formula & symmetry & theory & layer-to-layer distance in the crystal [Å] & minimum interatomic separation between neighbouring layers [Å] \\
\hline
Sc2SeSBr2 & Pmm2 & r²SCAN+rVV10 & 7.85 & 3.84 \\
Se6 Ta2 W1 & #12 & r²SCAN+rVV10 & 6.47 & 3.61 \\
Ag1 Te6 W6 & #12 & r²SCAN+rVV10 & 7.89 & 3.62 \\